{"compound": "CdIn2GeO6", "space_group": "P-6m2", "method": "LDA", "near-Fermi-level density of states (DOS, window half-width ≈ 0.2 eV) [states/eV per atom]": 0.086}
{"compound": "orthorhombic ScMnCo", "space_group": "#74", "system": "+1.12% shear strain between [010] and [001]", "method": "PBEsol", "remark": "not the ground state", "near-Fermi-level density of states (DOS, window half-width ≈ 0.2 eV) [states/eV per atom]": 0.935, "spin polarisation in the vicinity of the Fermi level [%]": 7.24, "maximum local spin moment [μ_B]": 0.868, "strain energy per atom [meV atom⁻¹]": 0.464, "shearing stress [GPa]": 1.007}
{"compound": "monoclinic RuCoAl2", "space_group": "#4", "method": "LDA", "near-Fermi-level density of states (DOS, window half-width ≈ 0.2 eV) [states/eV per atom]": 0.785}
{"compound": "cubic PdCuAuIn", "space_group": "#216", "system": "at 5 GPa", "method": "PBE", "near-Fermi-level density of states (DOS, window half-width ≈ 0.2 eV) [states/eV per atom]": 0.324, "average Fermi velocity [10⁵ m/s]": 11.32}
{"compound": "Ni3In2Sb2", "space_group": "C2/m", "system": "+3% shear strain between [100] and [010]", "method": "PBE", "near-Fermi-level density of states (DOS, window half-width ≈ 0.2 eV) [states/eV per atom]": 0.491, "strain energy per atom [meV atom⁻¹]": 1.513, "shearing stress [GPa]": 0.897}
{"compound": "monoclinic WVCN", "space_group": "#6", "system": "on the lattice of WNbCN", "method": "PBE", "near-Fermi-level density of states (DOS, window half-width ≈ 0.2 eV) [states/eV per atom]": 0.734}
{"compound": "orthorhombic Pb4C3Ge", "space_group": "#38", "method": "MS2", "near-Fermi-level density of states (DOS, window half-width ≈ 0.2 eV) [states/eV per atom]": 0.178}
{"compound": "orthorhombic GaVS4", "space_group": "#65", "system": "at 6 GPa", "method": "PBEsol", "near-Fermi-level density of states (DOS, window half-width ≈ 0.2 eV) [states/eV per atom]": 0.392}
{"compound": "IrAsF", "space_group": "P3m1", "system": "at 2 GPa", "method": "rev-vdW-DF2", "near-Fermi-level density of states (DOS, window half-width ≈ 0.2 eV) [states/eV per atom]": 0.974, "average Fermi velocity [10⁵ m/s]": 2.210}
{"compound": "cubic nickel", "space_group": "#225", "method": "PBEsol", "near-Fermi-level density of states (DOS, window half-width ≈ 0.2 eV) [states/eV per atom]": 1.639, "average Fermi velocity [10⁵ m/s]": 2.893, "spin polarisation in the vicinity of the Fermi level [%]": -78.91, "shear modulus (VRH average) [GPa]": 108.2, "isotropic Young's modulus in the Voigt–Reuss–Hill (VRH) scheme [GPa]": 280.8, "elastic stiffness coefficient c12 [GPa]": 186.3, "lab value": "shear modulus = 76 GPa (electroformed), Young's modulus = 210 GPa (approximate), C12 = 147 GPa (fcc, single crystal)"}
{"compound": "tetragonal LaNiSi", "space_group": "#109", "system": "-1% biaxial strain in the (001) plane", "method": "PBE", "near-Fermi-level density of states (DOS, window half-width ≈ 0.2 eV) [states/eV per atom]": 0.726}
{"compound": "Ni2AlAs", "space_group": "Pmn21", "system": "+1.6% biaxial strain in the (001) plane, other dimensions held", "method": "PBE", "near-Fermi-level density of states (DOS, window half-width ≈ 0.2 eV) [states/eV per atom]": 0.329, "strain energy per atom [meV atom⁻¹]": 6.351, "average in-plane stress (tensile positive) [GPa]": 4.641}
{"compound": "trigonal AuNiPdSn", "space_group": "#156", "system": "+1.2% biaxial strain in the (11-20) plane", "method": "PBE+SOC", "near-Fermi-level density of states (DOS, window half-width ≈ 0.2 eV) [states/eV per atom]": 0.516, "average Fermi velocity [10⁵ m/s]": 4.472}
{"compound": "orthorhombic Cu6SnSi", "space_group": "#25", "system": "+2.4% uniaxial strain along [010]", "method": "PBEsol", "near-Fermi-level density of states (DOS, window half-width ≈ 0.2 eV) [states/eV per atom]": 0.242, "strain energy per atom [meV atom⁻¹]": 1.757, "axial stress under uniaxial loading (tensile positive) [GPa]": 1.822}
{"compound": "orthorhombic WVSi2", "space_group": "#25", "system": "+1.2% biaxial strain in the (010) plane", "method": "PBEsol+SOC", "near-Fermi-level density of states (DOS, window half-width ≈ 0.2 eV) [states/eV per atom]": 0.613, "average Fermi velocity [10⁵ m/s]": 3.307}
{"compound": "tetragonal TaVS5", "space_group": "#107", "system": "at 1 GPa", "method": "optB88-vdW", "near-Fermi-level density of states (DOS, window half-width ≈ 0.2 eV) [states/eV per atom]": 0.599}
{"compound": "monoclinic PtMoS4", "space_group": "#10", "method": "rev-vdW-DF2", "near-Fermi-level density of states (DOS, window half-width ≈ 0.2 eV) [states/eV per atom]": 0.558, "shear modulus (VRH average) [GPa]": 30.86, "isotropic Young's modulus in the Voigt–Reuss–Hill (VRH) scheme [GPa]": 77.69}
{"compound": "rhombohedral Mo3Sb2", "space_group": "#166", "method": "r²SCAN", "near-Fermi-level density of states (DOS, window half-width ≈ 0.2 eV) [states/eV per atom]": 0.659}
{"compound": "cubic hafnium mononitride", "space_group": "#225", "system": "on the lattice of InN", "method": "LDA", "near-Fermi-level density of states (DOS, window half-width ≈ 0.2 eV) [states/eV per atom]": 0.353, "average Fermi velocity [10⁵ m/s]": 9.766}
{"compound": "CsCl-type CaPd", "space_group": "#221", "method": "SCAN", "near-Fermi-level density of states (DOS, window half-width ≈ 0.2 eV) [states/eV per atom]": 0.358}
{"compound": "cubic europium(II) hydride", "space_group": "#225", "method": "PBEsol", "remark": "doubtful", "near-Fermi-level density of states (DOS, window half-width ≈ 0.2 eV) [states/eV per atom]": 0.981, "spin polarisation in the vicinity of the Fermi level [%]": 90.46}
{"compound": "fcc elemental silver", "method": "WC", "remark": "doubtful", "near-Fermi-level density of states (DOS, window half-width ≈ 0.2 eV) [states/eV per atom]": 0.264}
{"compound": "cubic Rb2WCl6", "space_group": "#225", "method": "LDA", "near-Fermi-level density of states (DOS, window half-width ≈ 0.2 eV) [states/eV per atom]": 1.289}
{"compound": "tetragonal Cu2GaN2I", "space_group": "#119", "system": "on the lattice of Cu2AlN2I", "method": "r²SCAN", "near-Fermi-level density of states (DOS, window half-width ≈ 0.2 eV) [states/eV per atom]": 0.384}